DFT results

## γ-tellurium dioxide (100), 4.3 Å thin film
r²SCAN+D4 results
valence band maximum below the vacuum level: 6.28 eV

## monoclinic ordered Mg0.5Cd0.5Se0.5Te0.5 (010) [Cc], 17.6 Å thin film
TM results
valence band maximum below the vacuum level: 5.78 eV

## hexagonal Zr2N2Se (10-11) [P63/mmc], 6.1 Å thin film
HISS results
valence band maximum below the vacuum level: 6.81 eV

## ordered Hf0.5Zr0.5SSe, Te on the S site (next to 2 Hf and 1 Zr) in a sheet, 1-in-12 replacement
EV93 results
valence band maximum below the vacuum level: 5.55 eV

## In2TeSe [P-3m1], sheet, 2 layers
DFT (LDA) results
valence band maximum below the vacuum level: 5.60 eV

## alpha-sodium metavanadate (001) [C2/c], 11.1 Å thin film
DFT-PBEsol results
valence band maximum below the vacuum level: 6.86 eV

## hexagonal RbZnP (11-20) [P-6m2], 10.1 Å thin film
DFT-r2SCAN results
valence band maximum below the vacuum level: 3.54 eV

## cubic NaBa2O6I (110) [Fm-3m], 5.9 Å thin film
DFT-r2SCAN results
valence band maximum below the vacuum level: 5.66 eV

## Ca2SnSe4 [Pbam], (010) surface, 17.5 Å film
DFT-PBEsol results
valence band maximum below the vacuum level: 5.17 eV

## monoclinic CsHgBrI2 (010) [P21/m], 10.1 Å thin film
DFT-r2SCAN results
valence band maximum below the vacuum level: 6.22 eV

## AlSiP3 [Pnma], (100) surface, 5.9 Å film
HSEsol results
remark: doubtful: the cells may differ in a second way, such as a distortion that only some of them made, so their differences needn't come from the stated change
valence band maximum below the vacuum level: 5.65 eV

## Ta2AlO6 [P42/mnm], (100) surface, 9.3 Å film
TASK results
valence band maximum below the vacuum level: 4.66 eV

## orthorhombic BaNCOI (001) [Pnma], 5.9 Å thin film
DFT-r2SCAN results
valence band maximum below the vacuum level: 6.59 eV

## monoclinic Tl2HfSe3 [P21/m], 2D form, 2-layer
rVV10 results
valence band maximum below the vacuum level: 3.96 eV

## BeZnS2 [Pmn21], (010) surface, 7.2 Å film
DFT (LDA) results
valence band maximum below the vacuum level: 6.30 eV

## tetragonal MgZn2Se3 (100) [I-4m2], 4.0 Å thin film
DFT-HSE06 results
valence band maximum below the vacuum level: 6.64 eV